First-principles data

gas-phase dissociative ionization e⁻ + Ir(MeCp)(cod) → Ir(cod) + MeCp⁺ + 2 e⁻, cod: 1,5-cyclooctadiene / ωB97M-V//ωB97X-D3(BJ) (remark: not checked against measurements; a ground state's spin is unsure) / thermochemical threshold energy at 0 K 13.06 eV
the gas-phase dissociative electron attachment e⁻ + Al(OH2) → Al⁻ + H2O / ωB97M-V//ωB97X-D3(BJ) (remark: not checked against measurements; a structure keeps a stray imaginary mode; the neutral has a lower form) / thermochemical threshold energy at 0 K -0.01 eV
the gas-phase ion-pair formation e⁻ + SiMeCl2 → SiCl2⁻ + CH3⁺ + e⁻ / ωB97M-V//ωB97X-D3(BJ) (remark: not checked against measurements) / thermochemical threshold energy at 0 K 10.56 eV
ion-pair production of O⁻ and the loosely bound complex [InO]⁺ from InO2 by electron impact in the gas phase / B2GP-PLYP-D3(BJ)//ωB97X-D3(BJ) (remark: not checked against measurements) / thermochemical threshold energy at 0 K 9.80 eV